Calculated properties

AlCu4Sn in F-43m | GGA-PBEsol (remark: doubtful) | electronic DOS in a window of about ±0.2 eV centered on the Fermi energy 0.263 states/eV per atom